DFT results

formula, symmetry, case, theory, remark, formation energy per atom [eV/atom]
Rh2B3, P6_3/mmc, -, PBEsol, -, -0.18
ordered GaSb0.5P0.5As, P3m1, -, MACE-MPA-0 (machine-learned potential), -, -0.18
Ti2Nb5, C2/m, -, MACE-MPA-0 (machine-learned potential), -, 0.02
Pb6GeSi5, P3m1, -, PET-MAD-S 1.6 (machine-learned potential), -, 0.36
Pd3Pt3Ge8, Pm, "Pm configuration, 50% heteroatomic pairs", r2SCAN, -, -0.31
Mn2N, Pnnm, -, MS0, -, -0.25
ordered Sc4Sn0.5Si1.5N, Amm2, -, HSE06, doubtful: it includes the strain energy of another functional's geometry, -1.10
PbHgSSe, R-3m, -, r2SCAN, -, -0.37
Sb6S2Te7, C2/m, -, rev-vdW-DF2, -, -0.15
RbCdCO3F, P-6m2, -, SevenNet-0 (machine-learned potential), -, -1.77
Ti5Al4, P6_3/mcm, -, r2SCAN+D3(BJ)-ATM, -, -0.38
MgHg2Zn3Te6, Cm, -, PET-OMAD-S (machine-learned potential), -, -0.37
Ru3Al2Si, Cmmm, -, PBEsol, -, -0.70
Sc4Ir2Tl, R-3m, -, r2SCAN, -, -0.76
ordered Ga0.25Al0.75P0.5As0.5, Cmm2, -, HSE06, -, -0.63
C13H9BrN2O2S, P2_1/c, -, rVV10, -, -0.14